{"compound": "LiCaAgAl", "space_group": "F-43m", "system": "at 7.5 GPa", "method": "PBEsol", "volume [Å³ per atom]": 17.1}